{"compound": "SnMg2GeO6", "space_group": "No. 146", "method": "vdW-DF-cx", "calculated smallest direct gap [eV]": 3.138}
{"compound": "dicalcium stannate", "space_group": "No. 55", "system": "+2.4% shear deformation between [100] and [010]", "method": "PBE", "energy relative to the unstrained cell [meV/atom]": 1.646, "shear stress [GPa]": 1.601}
{"compound": "Ba2ZnSb2", "space_group": "Ibam", "method": "WC", "calculated band gap [eV]": 0.27}
{"compound": "VTaNb2O8", "space_group": "No. 35", "method": "r²SCAN", "remark": "not the ground state", "magnetic moment [μB/atom]": 0.33}
{"compound": "diaspore (HAlO2)", "method": "PBE", "electron effective mass [m_e]": 0.40}
{"compound": "SnZrBa6O2", "space_group": "No. 123", "system": "uniaxially strained by +3% along [001], zero transverse strain", "method": "LDA", "mean distance to the nearest neighbour [Å]": 2.914, "shortest distance from Ba to its first shell of neighbours [Å]": 2.670, "longest distance from Ba to its first shell of neighbours [Å]": 2.881}
{"compound": "GeSi2C3", "space_group": "No. 119", "method": "PBE0@PBE", "calculated band gap [eV]": 2.92}
{"compound": "chalcopyrite SnMgAs2", "method": "r²SCAN+D3(BJ)", "bulk modulus [GPa]": 56}
{"compound": "Hf2V3N5", "space_group": "I4/mmm", "system": "on the lattice of Hf2Zr3N5", "method": "PBEsol", "density of states within about 0.2 eV of the Fermi level [states/eV per atom]": 0.850}
{"compound": "vacancy-ordered double perovskite cesium chlorostannate", "method": "r²SCAN+SOC", "Poisson's ratio (Hill average)": 0.266, "longitudinal speed of sound in a polycrystal [km/s]": 2.432, "transverse speed of sound in a polycrystal [km/s]": 1.373, "elastic Debye temperature [K]": 143.3}
{"compound": "MnTaB4", "space_group": "No. 186", "system": "without spin polarization", "method": "PBEsol", "volume [Å³/atom]": 8.6}
{"compound": "TiMg4N4", "space_group": "No. 215", "method": "revPBE", "calculated band gap [eV]": 2.41}
{"compound": "VZrGe4", "space_group": "No. 22", "method": "SevenNet-0 (machine-learned potential)", "bulk modulus [GPa]": 118}
{"compound": "Ga2SeS", "space_group": "No. 160", "system": "under 6 GPa", "method": "PBE+D3(BJ)", "volume [Å³/atom]": 20.5}
{"compound": "Fe6GeSi", "space_group": "No. 123", "system": "biaxially strained by -2% in the (001) plane", "method": "r²SCAN", "density of states within about 0.2 eV of the Fermi level [states/eV per atom]": 0.470, "spin polarisation near the Fermi level [%]": -2.79, "largest spin moment on one atom [μB]": 2.621}
{"compound": "Pt3Cu5", "space_group": "No. 187", "method": "SevenNet-0 (machine-learned potential)", "elastic constant C44 [GPa]": 23.59, "Poisson's ratio (Hill average)": 0.420, "longitudinal speed of sound in a polycrystal [km/s]": 3.909, "transverse speed of sound in a polycrystal [km/s]": 1.451, "elastic Debye temperature [K]": 202.6}
{"compound": "MoTaS4", "space_group": "No. 187", "method": "r²SCAN+D3(BJ)-ATM", "formation energy [eV/atom]": -1.15}
{"compound": "GaIn2As2Sb", "space_group": "No. 44", "system": "ε_biax = +1.5% in the (001) plane, all other strains zero", "method": "PBE", "calculated band gap [eV]": 0.00}
{"compound": "Fe2Ge3", "space_group": "No. 116", "method": "r²SCAN", "volume [Å³/atom]": 13.4}
{"compound": "Fe2Cu2InAl", "space_group": "P-6m2", "system": "at 5 GPa", "method": "PBE", "change in volume [%]": -3.934}
{"compound": "Al6IrTiMo", "space_group": "No. 3", "system": "under 7.5 GPa", "method": "r²SCAN", "volume [Å³/atom]": 14.4}
{"compound": "SnSi3O8", "space_group": "No. 25", "system": "uniaxial strain ε = -1% along [001]", "method": "PBE", "calculated smallest direct gap [eV]": 3.191}
{"compound": "InCuCs2Br6", "space_group": "No. 139", "system": "biaxially strained by -0.75% in the (110) plane", "method": "PBE", "strain normal to the (110) plane [%]": 0.553}
{"compound": "AlGaAsSb", "space_group": "No. 156", "system": "biaxially strained by -2% in the (0001) plane", "method": "PBEsol", "lattice constant a [Å]": 4.077, "lattice constant c [Å]": 6.930, "density [g/cm³]": 4.883, "mean distance to the nearest neighbour [Å]": 2.496, "shortest distance from Al to its first shell of neighbours [Å]": 2.478, "longest distance from Al to its first shell of neighbours [Å]": 2.664}
{"compound": "Hf2ZnMgO6", "space_group": "No. 146", "system": "biaxially strained by -2.4% in the (0001) plane", "method": "PET-OMAD-S (machine-learned potential)", "energy relative to the unstrained cell [meV/atom]": 15.68, "mean in-plane stress, positive in tension [GPa]": -9.241}
{"compound": "NbSiO4", "space_group": "No. 65", "method": "PBE", "density [g/cm³]": 5.181, "mean distance to the nearest neighbour [Å]": 1.840, "lattice constant a [Å]": 6.472, "lattice constant b [Å]": 6.579, "lattice constant c [Å]": 2.785, "mean distance from the Nb site to its 6 nearest neighbours [Å]": 2.054}
{"compound": "zinc pyroarsenate", "space_group": "No. 12", "system": "uniaxial strain ε = -1% along [010]", "method": "r²SCAN", "longest distance from O to its first shell of neighbours [Å]": 1.718, "mean transverse strain [%]": 0.357}
{"compound": "hafnium(IV) selenide", "system": "atomically thin sheet", "method": "PET-OMAD-S (machine-learned potential)", "remark": "without LO-TO splitting", "highest zone-center phonon [cm-1]": 219}
{"compound": "Zn5S3Te2", "space_group": "No. 119", "method": "PBEsol+D3(BJ)", "bulk modulus [GPa]": 67}
{"compound": "NbTaHf6C8", "space_group": "No. 12", "system": "biaxially strained by -1.5% in the (001) plane", "method": "r²SCAN", "volume [Å³/atom]": 11.8}
{"compound": "GeSSe", "system": "atomically thin sheet", "method": "HSEsol", "remark": "doubtful: the step to a band edge, which was taken from another method's bands, may not hold here", "electron affinity [eV]": 5.72}
{"compound": "rhombohedral graphite (carbon)", "space_group": "No. 166", "system": "biaxially strained by +2% in the (0001) plane", "observed": "unstrained C (fcc): density 3.515 g/cm³; unstrained C (graphite β, rhombohedral, R-3m): a = 2.461, c = 10.064 Å (298 K)", "method": "r²SCAN+rVV10", "lattice constant a [Å]": 2.506, "lattice constant c [Å]": 10.07, "density [g/cm³]": 2.184, "mean distance to the nearest neighbour [Å]": 1.447, "shortest distance from C to its first shell of neighbours [Å]": 1.447, "longest distance from C to its first shell of neighbours [Å]": 1.447}